Computed values

Q: What does DFT-PBE give for titanium(IV) oxide (TiO2) (P6_222)?
A: The energy difference ΔE with respect to the P3121 phase is -0.01 meV/atom.